DFT results

formula  symmetry  functional  result
FeInNpO6  No. 102  r2SCAN+U  E_above_hull 17 meV/atom; mass per unit volume 7.42 g/cm3
Ti3Ir2Au  No. 123  DFT (r2SCAN)  saturation magnetisation μ_0M_s 0.20 T; spin polarisation at the Fermi level 4 %
Sn3TeS2  No. 71  r2SCAN+rVV10  R at λ = 450 nm 64 %; R at λ = 550 nm 60 %; R at λ = 633 nm 61 %; R at λ = 650 nm 61 %
SrCo2Ga2  Fddd  DFT (r2SCAN)  formation energy per atom -0.1 eV/atom
LaIr2GaSi  No. 107  DFT (r2SCAN)  theoretical electronic band gap Eg with SOC included 0.00 eV
K3Ag2PbCl9  P-3m1  r2SCAN+rVV10  theoretical bandgap 0.0 eV
ZnIn2SnF6  No. 148  DFT (r2SCAN)  volume per atom 16 Å^3/atom
Rb2AgCuCl6  No. 139  r2SCAN+rVV10  minimum Cu–Cl interatomic distance 2.28 Å; minimum Ag–Cl interatomic distance 2.43 Å; minimum Rb–Cl interatomic distance 3.47 Å